First-principles data

We ran HSE06 on r2SCAN geometries on an O atom (bonded to 1 In, 1 Ga and 1 Zn at 1.86 to 2.14 Å) in amorphous oxide with a metal composition of In:Ga:Zn = 2:1:1 (defect-free, melt-quenched sample 6) (remark: such values missed their lab check; a learned potential made the glass; the sign means little, as η is near 1) and found that its nuclear quadrupole coupling constant C_Q of ¹⁷O is 4.98 MHz.

When an O atom (bonded to 2 In and 1 Ga at 1.83 to 2.30 Å) in amorphous oxide with a metal composition of In:Ga:Zn = 10:1:1 (defect-free, melt-quenched sample 3) is calculated with HSE06 on r2SCAN geometries (remark: such values missed their lab check; a learned potential made the glass), the nuclear quadrupole coupling constant C_Q of ¹⁷O is 4.77 MHz.

We ran r2SCAN with semicore states on an O atom (bonded to 2 In and 2 Zn at 1.99 to 2.24 Å) in amorphous In-Zn oxide (In:Zn = 1:1) (defect-free, quenched sample 2) (remark: such values missed their lab check; a learned potential made the glass) and found that its nuclear quadrupole coupling constant C_Q of ¹⁷O is -1.50 MHz.

We ran HSE06 on r2SCAN geometries on an O atom (bonded to 3 In and 1 Ga; 3.61 Å from the defect) at an O vacancy (charge 0; the missing O was bonded to 1 In, 1 Ga and 2 Zn; nearest metals Ga at 1.5 Å, In at 1.9 Å, Zn at 2.2 Å, Zn at 2.5 Å and In at 3.5 Å) in amorphous InGaZnO4 (cooled at 270 K/ps) (remark: such values missed their lab check; a learned potential made the glass) and found that its nuclear quadrupole coupling constant C_Q of ¹⁷O is 2.38 MHz.

We ran HSE06 on r2SCAN geometries on an O atom (bonded to 4 Zn; 3.55 Å from the defect) at an O vacancy holding one H (charge -1; as H on metal; the missing O was bonded to 1 Ga and 2 Zn; nearest metals Zn at 1.6 Å, Zn at 1.7 Å, Zn at 2.1 Å, Zn at 2.2 Å and Zn at 3.3 Å) in amorphous oxide with a metal composition of In:Ga:Zn = 1:1:4 (remark: such values missed their lab check; a learned potential made the glass; it may ionize in a larger cell; metals trap two of the electrons, and in HSE06 such forms are almost never as stable as charge +1; includes a lasting rearrangement of the glass) and found that its nuclear quadrupole coupling constant C_Q of ¹⁷O is 2.72 MHz.

When an O atom (bonded to 1 In, 1 Ga and 1 Zn; 2.86 Å from the defect) at an O vacancy holding two H (charge +2; as one H on metal and a hydroxyl; the missing O was bonded to 2 In, 1 Ga and 1 Zn; nearest metals Ga at 1.8 Å, In at 2.2 Å, Zn at 2.5 Å, In at 2.5 Å and In at 3.6 Å) in amorphous oxide with a metal composition of In:Ga:Zn = 2:3:1 is calculated with HSE06 on r2SCAN geometries (remark: such values missed their lab check; a learned potential made the glass), the nuclear quadrupole coupling constant C_Q of ¹⁷O is 5.40 MHz.

When an O atom (bonded to 1 In and 2 Ga at 1.86 to 2.11 Å) in amorphous InGaO_x (In/Ga = 1/1) (defect-free, melt-quenched sample 4) is calculated with r²SCAN (remark: such values missed their lab check; a learned potential made the glass), the nuclear quadrupole coupling constant C_Q of ¹⁷O is 5.43 MHz and the quadrupolar asymmetry is 0.17.

We ran HSE06 on r2SCAN geometries on an O atom (neighbours Zn at 1.95 Å (which has 4 O), In at 2.04 Å (5 O), In at 2.08 Å (5 O); 3.53 Å from the defect) at an O vacancy holding one H (charge -1; as H on metal; the missing O was bonded to 1 In, 1 Ga and 2 Zn; nearest metals Zn at 1.9 Å, Ga at 1.9 Å, Zn at 2.4 Å, In at 3.2 Å and Ga at 3.4 Å) in amorphous oxide with a metal composition of In:Ga:Zn = 3:1:2 (remark: such values missed their lab check; a learned potential made the glass; it may ionize in a larger cell; metals trap two of the electrons, and in HSE06 such forms are almost never as stable as charge +1) and found that its nuclear quadrupole coupling constant C_Q of ¹⁷O is 5.74 MHz and its quadrupolar asymmetry is 0.13.

When an O atom (bonded to 1 In and 3 Zn; to 2 In and 2 Zn without the defect; 3.17 Å from the defect) at an O vacancy holding one H (charge -1; as H on metal; the missing O was bonded to 1 In and 3 Zn; nearest metals Zn at 2.0 Å, Zn at 2.1 Å, Zn at 2.4 Å, In at 2.5 Å and Zn at 3.1 Å) in amorphous InZnO_x (In/Zn = 1/3) is calculated with LAK on r2SCAN geometries (remark: such values missed their lab check; a learned potential made the glass; it may ionize in a larger cell; metals trap two of the electrons, and in HSE06 such forms are almost never as stable as charge +1; includes a lasting rearrangement of the glass), the nuclear quadrupole coupling constant C_Q of ¹⁷O is 2.29 MHz.

We ran HSE06 on r2SCAN geometries on an O atom (bonded to 1 Ga and 2 Zn; 3.71 Å from the defect) at interstitial H (charge +1; as a hydroxyl; nearest metals Ga at 2.3 Å, Zn at 2.4 Å, Zn at 2.5 Å, Zn at 2.6 Å and In at 3.1 Å) in amorphous oxide with a metal composition of In:Ga:Zn = 1:1:2 (remark: such values missed their lab check; a learned potential made the glass) and found that its nuclear quadrupole coupling constant C_Q of ¹⁷O is 5.32 MHz.

We ran LAK on r2SCAN geometries on an O atom (neighbours In at 2.07 Å (which has 4 O), In at 2.11 Å (5 O), In at 2.16 Å (6 O); 2.58 Å from the defect) at an O vacancy (charge 0; the missing O was bonded to 3 In; nearest metals In at 1.7 Å, In at 2.1 Å, In at 2.3 Å, In at 3.3 Å and In at 4.0 Å) in amorphous-phase In2O3 (remark: such values missed their lab check; a learned potential made the glass; the structure isn't a minimum in HSE06; it may ionize in a larger cell) and found that its nuclear quadrupole coupling constant C_Q of ¹⁷O is 5.45 MHz and its quadrupolar asymmetry is 0.55.

When an O atom (bonded to 1 In, 1 Ga and 2 Zn; 2.52 Å from the defect) at an O vacancy holding two H (charge +2; as one H on metal and a hydroxyl; the missing O was bonded to 3 In and 1 Ga; nearest metals Ga at 1.8 Å, In at 2.3 Å, In at 2.3 Å, In at 2.3 Å and In at 3.5 Å) in amorphous In-Ga-Zn oxide (In:Ga:Zn = 5:1:3) is calculated with r²SCAN (remark: such values missed their lab check; a learned potential made the glass), the nuclear quadrupole coupling constant C_Q of ¹⁷O is 3.07 MHz and the quadrupolar asymmetry is 0.44.

When an O atom (bonded to 3 Ga; to 4 Ga without the defect; 2.05 Å from the defect) at an O vacancy (charge +2; the missing O was bonded to 3 Ga; nearest metals Ga at 2.3 Å, Ga at 2.3 Å, Ga at 2.6 Å, Ga at 2.8 Å and Ga at 3.5 Å) in amorphous Ga-Zn oxide (Ga:Zn = 5:1) is calculated with r²SCAN (remark: such values missed their lab check; a learned potential made the glass), the nuclear quadrupole coupling constant C_Q of ¹⁷O is 4.22 MHz and the quadrupolar asymmetry is 0.47.

When an O atom (bonded to 3 Ga at 1.86 to 1.94 Å) in amorphous oxide with a metal composition of In:Ga:Zn = 1:2:1 (defect-free, melt-quenched sample 1) is calculated with HSE06 on r2SCAN geometries (remark: such values missed their lab check; a learned potential made the glass), the nuclear quadrupole coupling constant C_Q of ¹⁷O is 5.04 MHz.

When an O atom (bonded to 2 In and 2 Zn at 2.01 to 2.13 Å) in amorphous InZnO_x (In/Zn = 1/2) (defect-free, melt-quenched sample 1) is calculated with LAK on r2SCAN geometries (remark: such values missed their lab check; a learned potential made the glass), the nuclear quadrupole coupling constant C_Q of ¹⁷O is -3.37 MHz.

We ran r²SCAN on an O atom (bonded to 3 In and 1 Ga; 3.95 Å from the defect) at an O vacancy (charge 0; the missing O was bonded to 3 In and 1 Ga; nearest metals In at 1.4 Å, Ga at 2.1 Å, In at 2.3 Å, In at 2.6 Å and Zn at 3.3 Å) in amorphous oxide with a metal composition of In:Ga:Zn = 3:2:1 (remark: such values missed their lab check; a learned potential made the glass; it may ionize in a larger cell) and found that its nuclear quadrupole coupling constant C_Q of ¹⁷O is 1.92 MHz and its quadrupolar asymmetry is 0.46.

When an O atom (bonded to 2 In and 3 Zn; to 2 In and 2 Zn without the defect; 2.66 Å from the defect) at interstitial H (charge -1; as H on metal; nearest metals In at 1.8 Å, Zn at 1.9 Å, Ga at 2.7 Å, In at 2.9 Å and In at 3.3 Å) in amorphous oxide with a metal composition of In:Ga:Zn = 3:1:1 is calculated with LAK on r2SCAN geometries (remark: such values missed their lab check; a learned potential made the glass; usually not the lowest form at this charge), the nuclear quadrupole coupling constant C_Q of ¹⁷O is 2.42 MHz.

When an O atom (bonded to 2 In and 1 Ga; 1.90 Å from the defect) at an O vacancy (charge +2; the missing O was bonded to 2 In, 1 Ga and 1 Zn; nearest metals Ga at 2.1 Å, In at 2.3 Å, Zn at 2.5 Å, In at 2.7 Å and Ga at 3.6 Å) in amorphous In-Ga-Zn oxide (In:Ga:Zn = 1:3:2) is calculated with HSE06 on r2SCAN geometries (remark: such values missed their lab check; a learned potential made the glass; includes a lasting rearrangement of the glass), the nuclear quadrupole coupling constant C_Q of ¹⁷O is 5.16 MHz.

We ran HSE06 on r2SCAN geometries on an O atom (bonded to 2 In and 1 Ga; 3.76 Å from the defect) at interstitial H (charge -1; as H on metal; nearest metals Ga at 1.8 Å, Zn at 1.9 Å, In at 2.0 Å, Ga at 3.3 Å and Zn at 3.7 Å) in amorphous oxide with a metal composition of In:Ga:Zn = 2:2:1 (remark: such values missed their lab check; a learned potential made the glass; usually not the lowest form at this charge) and found that its nuclear quadrupole coupling constant C_Q of ¹⁷O is 5.41 MHz.

When an O atom (bonded to 1 In and 2 Ga; 3.01 Å from the defect) at an O vacancy holding one H (charge +1; as H on metal; the missing O was bonded to 1 In and 3 Ga; nearest metals Ga at 2.0 Å, In at 2.3 Å, Ga at 2.4 Å, Ga at 2.9 Å and In at 3.6 Å) in amorphous InGaO_x (In/Ga = 1/5) is calculated with r²SCAN (remark: such values missed their lab check; a learned potential made the glass), the nuclear quadrupole coupling constant C_Q of ¹⁷O is 5.40 MHz and the quadrupolar asymmetry is 0.23.

We ran r²SCAN on an O atom (bonded to 2 In and 2 Ga at 1.92 to 2.29 Å) in amorphous InGaO_x (In/Ga = 1/2) (defect-free, melt-quenched sample 1) (remark: such values missed their lab check; a learned potential made the glass) and found that its nuclear quadrupole coupling constant C_Q of ¹⁷O is 2.77 MHz and its quadrupolar asymmetry is 0.36.